Computed values

Calculations on SiO2 (Cc) with revPBE0 yield a calculated largest gap near EF of 8.385 eV and a calculated occupied-unoccupied gap of 8.385 eV. Experimentally, SiO2 (phase not stated) has a band gap of 9.2 eV.

With r2SCANh, we obtain for Ga substituting for In (site 1 of 4) in In2AlAs3 (P1) (1 in 12) a calculated largest gap near EF of 1.307 eV and a calculated occupied-unoccupied gap of 1.307 eV.

With HSE06 hybrid DFT, we obtain for ferroelectric orthorhombic ZrO₂ a calculated largest gap near EF of 5.561 eV and a calculated occupied-unoccupied gap of 5.561 eV. In the lab, ZrO2 (phase not stated) shows a band gap of 5.8 eV.

Calculations on a chlorine atom occupying an oxygen lattice site (2-fold site) in glaserite-type K₃YV₂O₈ (4.17% Cl) with DFT (PBEsol) yield a calculated largest gap near EF of 2.898 eV and a calculated occupied-unoccupied gap of 0.344 eV.

Calculations on a niobium atom occupying a vanadium lattice site in RbVN₂ (Fd3̄m) (12.5% Nb) with DSH yield a calculated largest gap near EF of 1.610 eV and a calculated occupied-unoccupied gap of 1.610 eV.

Calculations on GeS₂ (I4̄2d) with HISS yield a calculated largest gap near EF of 4.277 eV and a calculated occupied-unoccupied gap of 4.277 eV. In experiments on GeS2 (amorphous), the optical gap is 3.2 eV (298 K, approximate).

Calculations on Ge₇SSe₂Te₄ (Cm) with LAK yield a calculated largest gap near EF of 0.519 eV and a calculated occupied-unoccupied gap of 0.519 eV.

With DFT (PBEsol), we obtain for WO₃ (Pbcm) a calculated largest gap near EF of 1.190 eV and a calculated occupied-unoccupied gap of 1.190 eV. In experiments on WO3 (P21/c), the band gap is 2.8 eV (approximate).